Formula & Case & Theory & Remark & Energy of the reaction-path starting point relative to the neutral site and H$_2$ at infinite separation [eV] & E$_{FS}$ − E(site⁰) − E(H$_2$, gas) [eV] \\
\hline
regular Si-O bond near the interface of nitrided SiO2 on Si0.75Ge0.25(110) strained to Si & 0.0 Å into the amorphous SiO2 from interface 1, total charge 0, reaction: among the atoms of Si-O + H2, a step that breaks H-H and forms Si-H and O-H & HISS & one path at one site in one model; not checked against measurements & 0.48 & 1.69 \\